DFT results

HF/trifluoroacetic acid at 250 °C and 2000 Pa
functional: B3LYP-D3(BJ)
remark: the pressure is the additive's, beside 1,000 Pa of HF
additive-assisted transition-state energy on nitride: -0.45 eV
saddle-point energy on oxide with the helper molecule: 0.26 eV